{"formula": "amorphous InGaZnO_x (In/Ga/Zn molar ratio 2/1/1)", "case": "In atom (bonded to 6 O; 3.80 Å from the defect) at an O vacancy (charge +2; the missing O was bonded to 2 In and 1 Ga; nearest metals In at 2.2 Å, Ga at 2.9 Å, Zn at 3.2 Å, In at 3.4 Å and Ga at 3.8 Å)", "xc": "r²SCAN", "remark": "not checked against measurements; a learned potential made the glass; without the cell's charged background, about 0.2 eV higher per unit of positive charge; with the core hole its sign may differ", "In 1s binding energy shift in the initial-state approximation, relative to the In mean in the pristine film [eV]": 0.29, "initial-state ΔBE(In 1s) vs. the same atom without the defect [eV]": 0.10}
{"formula": "non-crystalline In2O3", "case": "In atom (bonded to 6 O; 3.51 Å from the defect) at interstitial H (charge +1; as a hydroxyl; nearest metals In at 2.6 Å, In at 2.6 Å, In at 2.9 Å, In at 3.0 Å and In at 3.2 Å)", "xc": "r²SCAN", "remark": "not checked against measurements; a learned potential made the glass; without the cell's charged background, about 0.2 eV higher per unit of positive charge; with the core hole its sign may differ", "In 1s binding energy shift in the initial-state approximation, relative to the In mean in the pristine film [eV]": -0.22, "initial-state ΔBE(In 1s) vs. the same atom without the defect [eV]": -0.07}
{"formula": "amorphous InGaZnO_x (In/Ga/Zn molar ratio 4/1/1)", "case": "In atom (bonded to 5 O; 3.80 Å from the defect) at an O vacancy holding one H (charge +1; as H on metal; the missing O was bonded to 1 In and 2 Ga; nearest metals Ga at 1.8 Å, In at 2.3 Å, Ga at 2.7 Å, In at 3.6 Å and In at 3.6 Å)", "xc": "r²SCAN", "remark": "not checked against measurements; a learned potential made the glass; without the cell's charged background, about 0.2 eV higher per unit of positive charge; with the core hole its sign may differ", "In 1s binding energy shift in the initial-state approximation, relative to the In mean in the pristine film [eV]": -0.02, "initial-state ΔBE(In 1s) vs. the same atom without the defect [eV]": 0.00}
{"formula": "amorphous In-Ga-Zn oxide (In:Ga:Zn = 3:1:2)", "case": "In atom (bonded to 5 O; to 6 O without the defect; 2.56 Å from the defect) at an O vacancy (charge +2; the missing O was bonded to 2 In and 1 Ga; nearest metals Ga at 2.4 Å, In at 2.6 Å, Ga at 3.2 Å, In at 3.3 Å and Zn at 3.4 Å)", "xc": "r²SCAN", "remark": "not checked against measurements; a learned potential made the glass; without the cell's charged background, about 0.2 eV higher per unit of positive charge; with the core hole its sign may differ", "In 1s binding energy shift in the initial-state approximation, relative to the In mean in the pristine film [eV]": 0.30, "initial-state ΔBE(In 1s) vs. the same atom without the defect [eV]": 0.20}
{"formula": "indium gallium oxide (amorphous, 1 In per 1 Ga)", "case": "In atom (bonded to 5 O and 1 H; to 6 O without the defect; 1.96 Å from the defect) at interstitial H (charge -1; as H on metal; nearest metals In at 1.9 Å, In at 2.0 Å, Ga at 2.6 Å, In at 2.9 Å and Ga at 3.4 Å)", "xc": "r²SCAN", "remark": "not checked against measurements; a learned potential made the glass; usually not the lowest form at this charge; includes a lasting rearrangement of the glass; without the cell's charged background, about 0.2 eV higher per unit of positive charge; with the core hole its sign may differ", "In 1s binding energy shift in the initial-state approximation, relative to the In mean in the pristine film [eV]": 0.37, "initial-state ΔBE(In 1s) vs. the same atom without the defect [eV]": 0.06}
{"formula": "a-InGaZnO4 (low density, 5.53 g/cc)", "case": "In atom (bonded to 5 O; 3.70 Å from the defect) at interstitial H (charge -1; as H on metal; nearest metals Zn at 1.6 Å, Zn at 1.7 Å, Zn at 2.9 Å, Zn at 3.1 Å and In at 3.3 Å)", "xc": "r²SCAN", "remark": "not checked against measurements; a learned potential made the glass; usually not the lowest form at this charge; without the cell's charged background, about 0.2 eV higher per unit of positive charge; with the core hole its sign may differ", "In 1s binding energy shift in the initial-state approximation, relative to the In mean in the pristine film [eV]": -0.05, "initial-state ΔBE(In 1s) vs. the same atom without the defect [eV]": -0.12}
{"formula": "amorphous In-Zn oxide (In:Zn = 1:1)", "case": "In atom (bonded to 6 O; to 5 O without the defect; 3.20 Å from the defect) at interstitial H (charge -1; as H on metal; nearest metals Zn at 1.6 Å, In at 1.9 Å, Zn at 2.4 Å, Zn at 2.7 Å and In at 2.8 Å)", "xc": "r²SCAN", "remark": "not checked against measurements; a learned potential made the glass; usually not the lowest form at this charge; without the cell's charged background, about 0.2 eV higher per unit of positive charge; with the core hole its sign may differ", "In 1s binding energy shift in the initial-state approximation, relative to the In mean in the pristine film [eV]": 0.12, "initial-state ΔBE(In 1s) vs. the same atom without the defect [eV]": -0.14}
{"formula": "amorphous InGaZnO_x (In/Ga/Zn molar ratio 1/1/4)", "case": "In atom (bonded to 5 O; 3.25 Å from the defect) at interstitial H (charge +1; as a hydroxyl; nearest metals Zn at 2.3 Å, Ga at 2.4 Å, Ga at 2.7 Å, Zn at 2.8 Å and Zn at 3.2 Å)", "xc": "r²SCAN", "remark": "not checked against measurements; a learned potential made the glass; includes a lasting rearrangement of the glass; without the cell's charged background, about 0.2 eV higher per unit of positive charge; with the core hole its sign may differ", "In 1s binding energy shift in the initial-state approximation, relative to the In mean in the pristine film [eV]": -0.03, "initial-state ΔBE(In 1s) vs. the same atom without the defect [eV]": -0.20}
{"formula": "amorphous InGaZnO_x (In/Ga/Zn molar ratio 5/1/6)", "case": "In atom (with a share of the trapped electrons; neighbours O at 2.09, 2.17, 2.19 and 2.38 Å; nearest metal In at 2.78 Å; 2.77 Å from the defect) at interstitial H (charge -1; as a hydroxyl; nearest metals Zn at 2.4 Å, In at 2.6 Å, In at 2.8 Å, In at 2.9 Å and In at 3.1 Å)", "xc": "r²SCAN", "remark": "not checked against measurements; a learned potential made the glass; metals trap two of the electrons, and in HSE06 such forms are almost never as stable as charge +1; includes a lasting rearrangement of the glass; without the cell's charged background, about 0.2 eV higher per unit of positive charge; with the core hole its sign may differ", "In 1s binding energy shift in the initial-state approximation, relative to the In mean in the pristine film [eV]": 0.37, "initial-state ΔBE(In 1s) vs. the same atom without the defect [eV]": 0.32}
{"formula": "indium gallium oxide (amorphous, 3 In per 1 Ga)", "case": "In atom (bonded to 4 O; to 5 O without the defect; 2.52 Å from the defect) at an O vacancy (charge +2; the missing O was bonded to 4 In; nearest metals In at 2.4 Å, In at 2.5 Å, In at 2.6 Å, In at 3.1 Å and In at 3.2 Å)", "xc": "r²SCAN", "remark": "not checked against measurements; a learned potential made the glass; includes a lasting rearrangement of the glass; without the cell's charged background, about 0.2 eV higher per unit of positive charge; with the core hole its sign may differ", "In 1s binding energy shift in the initial-state approximation, relative to the In mean in the pristine film [eV]": 0.20, "initial-state ΔBE(In 1s) vs. the same atom without the defect [eV]": -0.01}
{"formula": "amorphous InGaZnO_x (In/Ga/Zn molar ratio 10/1/1)", "case": "In atom (bonded to 5 O; 3.41 Å from the defect) at an O vacancy (charge 0; the missing O was bonded to 4 In; nearest metals In at 1.9 Å, In at 2.1 Å, In at 2.3 Å, In at 2.3 Å and In at 3.4 Å)", "xc": "r²SCAN", "remark": "not checked against measurements; a learned potential made the glass; with the core hole its sign may differ", "In 1s binding energy shift in the initial-state approximation, relative to the In mean in the pristine film [eV]": 0.25, "initial-state ΔBE(In 1s) vs. the same atom without the defect [eV]": -0.06}
{"formula": "amorphous InGaZnO_x (In/Ga/Zn molar ratio 4/2/3)", "case": "In atom (bonded to 6 O; 3.99 Å from the defect) at interstitial H (charge -1; as H on metal; nearest metals In at 1.8 Å, Zn at 2.3 Å, In at 2.8 Å, Zn at 3.0 Å and Zn at 3.1 Å)", "xc": "r²SCAN", "remark": "not checked against measurements; a learned potential made the glass; usually not the lowest form at this charge; without the cell's charged background, about 0.2 eV higher per unit of positive charge; with the core hole its sign may differ", "In 1s binding energy shift in the initial-state approximation, relative to the In mean in the pristine film [eV]": 0.31, "initial-state ΔBE(In 1s) vs. the same atom without the defect [eV]": 0.11}
{"formula": "amorphous In-Ga-Zn oxide (In:Ga:Zn = 1:2:1)", "case": "In atom (bonded to 6 O; 3.89 Å from the defect) at interstitial H (charge -1; as a hydroxyl; nearest metals Zn at 2.3 Å, Zn at 2.4 Å, Ga at 2.5 Å, In at 2.7 Å and In at 3.0 Å)", "xc": "r²SCAN", "remark": "not checked against measurements; a learned potential made the glass; metals trap two of the electrons, and in HSE06 such forms are almost never as stable as charge +1; without the cell's charged background, about 0.2 eV higher per unit of positive charge; with the core hole its sign may differ", "In 1s binding energy shift in the initial-state approximation, relative to the In mean in the pristine film [eV]": -0.01, "initial-state ΔBE(In 1s) vs. the same atom without the defect [eV]": -0.06}
{"formula": "amorphous In-Zn oxide (In:Zn = 1:2)", "case": "In atom (bonded to 5 O; 3.93 Å from the defect) at an O vacancy holding one H (charge +1; as H on metal; the missing O was bonded to 1 In and 3 Zn; nearest metals Zn at 1.6 Å, Zn at 2.3 Å, In at 2.3 Å, Zn at 2.9 Å and Zn at 3.6 Å)", "xc": "r²SCAN", "remark": "not checked against measurements; a learned potential made the glass; includes a lasting rearrangement of the glass; without the cell's charged background, about 0.2 eV higher per unit of positive charge; with the core hole its sign may differ", "In 1s binding energy shift in the initial-state approximation, relative to the In mean in the pristine film [eV]": -0.36, "initial-state ΔBE(In 1s) vs. the same atom without the defect [eV]": -0.20}
{"formula": "amorphous InGaZnO_x (In/Ga/Zn molar ratio 2/1/3)", "case": "In atom (bonded to 5 O and 1 H; to 6 O without the defect; 2.11 Å from the defect) at an O vacancy holding one H (charge -1; as H on metal; the missing O was bonded to 2 In and 1 Zn; nearest metals Zn at 1.8 Å, In at 2.1 Å, In at 2.3 Å, In at 3.3 Å and In at 3.4 Å)", "xc": "r²SCAN", "remark": "not checked against measurements; a learned potential made the glass; metals trap two of the electrons, and in HSE06 such forms are almost never as stable as charge +1; includes a lasting rearrangement of the glass; without the cell's charged background, about 0.2 eV higher per unit of positive charge; with the core hole its sign may differ", "In 1s binding energy shift in the initial-state approximation, relative to the In mean in the pristine film [eV]": -0.38, "initial-state ΔBE(In 1s) vs. the same atom without the defect [eV]": 0.56}
{"formula": "indium zinc oxide (amorphous, 1 In per 5 Zn)", "case": "In atom (bonded to 5 O; 3.84 Å from the defect) at an O vacancy holding one H (charge +1; as H on metal; the missing O was bonded to 1 In and 3 Zn; nearest metals Zn at 1.9 Å, Zn at 2.0 Å, In at 2.4 Å, Zn at 2.8 Å and Zn at 3.1 Å)", "xc": "r²SCAN", "remark": "not checked against measurements; a learned potential made the glass; without the cell's charged background, about 0.2 eV higher per unit of positive charge; with the core hole its sign may differ", "In 1s binding energy shift in the initial-state approximation, relative to the In mean in the pristine film [eV]": 0.60, "initial-state ΔBE(In 1s) vs. the same atom without the defect [eV]": 0.02}
{"formula": "indium gallium oxide (amorphous, 2 In per 1 Ga)", "case": "In atom (bonded to 6 O; 2.92 Å from the defect) at interstitial H (charge -1; as H on metal; nearest metals Ga at 1.5 Å, Ga at 2.6 Å, Ga at 2.9 Å, In at 2.9 Å and In at 3.3 Å)", "xc": "r²SCAN", "remark": "not checked against measurements; a learned potential made the glass; usually not the lowest form at this charge; includes a lasting rearrangement of the glass; without the cell's charged background, about 0.2 eV higher per unit of positive charge; with the core hole its sign may differ", "In 1s binding energy shift in the initial-state approximation, relative to the In mean in the pristine film [eV]": -0.07, "initial-state ΔBE(In 1s) vs. the same atom without the defect [eV]": -0.21}
{"formula": "amorphous InGaZnO_x (In/Ga/Zn molar ratio 1/1/2)", "case": "In atom (with a share of the trapped electrons; neighbours O at 2.19, 2.19, 2.19 and 2.37 Å; nearest metal In at 2.86 Å; 2.92 Å from the defect) at an O vacancy holding one H (charge -1; as H on metal; the missing O was bonded to 1 In and 2 Zn; nearest metals Zn at 1.9 Å, Zn at 2.3 Å, Zn at 2.9 Å, In at 2.9 Å and Zn at 3.3 Å)", "xc": "r²SCAN", "remark": "not checked against measurements; a learned potential made the glass; it may ionize in a larger cell; metals trap two of the electrons, and in HSE06 such forms are almost never as stable as charge +1; includes a lasting rearrangement of the glass; without the cell's charged background, about 0.2 eV higher per unit of positive charge; with the core hole its sign may differ", "In 1s binding energy shift in the initial-state approximation, relative to the In mean in the pristine film [eV]": 0.07, "initial-state ΔBE(In 1s) vs. the same atom without the defect [eV]": 0.19}
{"formula": "amorphous InGaZnO_x (In/Ga/Zn molar ratio 3/1/1)", "case": "In atom (bonded to 5 O; to 6 O without the defect; 1.69 Å from the defect) at an O vacancy (charge 0; the missing O was bonded to 2 In and 1 Zn; nearest metals In at 1.7 Å, Zn at 1.8 Å, In at 1.9 Å, In at 3.3 Å and Zn at 3.3 Å)", "xc": "r²SCAN", "remark": "not checked against measurements; a learned potential made the glass; it may ionize in a larger cell; includes a lasting rearrangement of the glass; with the core hole its sign may differ", "In 1s binding energy shift in the initial-state approximation, relative to the In mean in the pristine film [eV]": -0.10, "initial-state ΔBE(In 1s) vs. the same atom without the defect [eV]": 0.43}
{"formula": "indium zinc oxide (amorphous, 5 In per 1 Zn)", "case": "In atom (bonded to 6 O; 3.48 Å from the defect) at interstitial H (charge -1; as a hydroxyl; nearest metals In at 2.5 Å, In at 2.6 Å, In at 2.6 Å, In at 2.7 Å and In at 3.0 Å)", "xc": "r²SCAN", "remark": "not checked against measurements; a learned potential made the glass; it may ionize in a larger cell; metals trap two of the electrons, and in HSE06 such forms are almost never as stable as charge +1; includes a lasting rearrangement of the glass; without the cell's charged background, about 0.2 eV higher per unit of positive charge; with the core hole its sign may differ", "In 1s binding energy shift in the initial-state approximation, relative to the In mean in the pristine film [eV]": -0.53, "initial-state ΔBE(In 1s) vs. the same atom without the defect [eV]": -0.10}
{"formula": "indium zinc oxide (amorphous, 1 In per 3 Zn)", "case": "In atom (bonded to 5 O; to 6 O without the defect; 3.98 Å from the defect) at interstitial H (charge +1; as a hydroxyl; nearest metals Zn at 2.4 Å, Zn at 2.5 Å, Zn at 2.5 Å, Zn at 2.5 Å and In at 2.6 Å)", "xc": "r²SCAN", "remark": "not checked against measurements; a learned potential made the glass; without the cell's charged background, about 0.2 eV higher per unit of positive charge; with the core hole its sign may differ", "In 1s binding energy shift in the initial-state approximation, relative to the In mean in the pristine film [eV]": 0.14, "initial-state ΔBE(In 1s) vs. the same atom without the defect [eV]": 0.08}
{"formula": "indium zinc oxide (amorphous, 2 In per 1 Zn)", "case": "In atom (bonded to 5 O; 3.65 Å from the defect) at an O vacancy holding one H (charge -1; as H on metal; the missing O was bonded to 3 In and 1 Zn; nearest metals Zn at 1.8 Å, In at 1.8 Å, In at 2.2 Å, Zn at 2.9 Å and In at 3.2 Å)", "xc": "r²SCAN", "remark": "not checked against measurements; a learned potential made the glass; it may ionize in a larger cell; metals trap two of the electrons, and in HSE06 such forms are almost never as stable as charge +1; without the cell's charged background, about 0.2 eV higher per unit of positive charge; with the core hole its sign may differ", "In 1s binding energy shift in the initial-state approximation, relative to the In mean in the pristine film [eV]": -0.07, "initial-state ΔBE(In 1s) vs. the same atom without the defect [eV]": 0.04}
{"formula": "indium gallium oxide (amorphous, 1 In per 5 Ga)", "case": "In atom (bonded to 5 O; 2.76 Å from the defect) at an O vacancy holding two H (charge 0; as two H on metals; the missing O was bonded to 1 In and 3 Ga; nearest metals Ga at 2.1 Å, Ga at 2.1 Å, In at 2.3 Å, Ga at 2.8 Å and In at 3.5 Å)", "xc": "r²SCAN", "remark": "not checked against measurements; a learned potential made the glass; with the core hole its sign may differ", "In 1s binding energy shift in the initial-state approximation, relative to the In mean in the pristine film [eV]": 0.35, "initial-state ΔBE(In 1s) vs. the same atom without the defect [eV]": -0.07}